Calculated properties

According to CCSD(T) with measured sublimation enthalpies and rev-vdW-DF2's formation energy of the solid, the reaction 5 Ti(CH3)2Cp2(g) + 12 SiHCl3(g) → Ti5Si3(s) + 9 SiCl4(g) + 10 CpH(g) + 5 C2H4(g) + 6 H2(g) has a Δ_rH(298 K) of 7.98 eV.
According to DD-r²SCAN, F on O's site next to La on Zr's site in ZrSiO4 in I41/amd (in its lowest form at each charge) (remark: not checked against measurements) has an ε(1+/0) − E_v of 0.84 eV, a dε(+1/0)/dP, referenced to the VBM of -7 meV/GPa and a pressure coefficient of E_C − ε(+1/0) of 34 meV/GPa.
At the PBEsol level, interfacial Mg in the Mo(110)/N-TaN(0001) coincidence interface (N-terminated TaN, WC structure type) (area per solute 1.05 nm², supercell with 15:14 surface cells, rotation angle 0.4°, in-plane strains in TaN of 1.4% and -0.7%) (remark: the same calculation in r2SCAN missed its lab check; an idealized interface, with no sites tried inside the TaN; the fracture surfaces are metastable) shows a Rice-Wang change in cleavage work per impurity atom (negative when embrittling), impurity left on the Mo side of the cleaved interface of -0.93 eV.
According to transition-state theory with Eckart tunneling on PW6B95-D3(BJ)//ωB97X-D3(BJ), the bimolecular gas-phase exchange MoH(O)2Cl + AlH3 → MoH2(O)2 + AlH2Cl (remark: not checked against measurements; in ωB97M-V at 300 °C it's limited by collisions, so only an upper bound; one step's saddle wasn't found in DFT; overstated, as the saddle lies below the reactants; the pair may be trapped as a complex) has a log10 of the bimolecular rate constant in cm³/(molecule·s) at 100 °C (high-pressure limit) of -9.4, a log10 of the bimolecular rate constant in cm³/(molecule·s) at 200 °C (high-pressure limit) of -9.3, a log10 of the bimolecular rate constant in cm³/(molecule·s) at 300 °C (high-pressure limit) of -9.3 and a log10 of the bimolecular rate constant in cm³/(molecule·s) at 400 °C (high-pressure limit) of -9.3.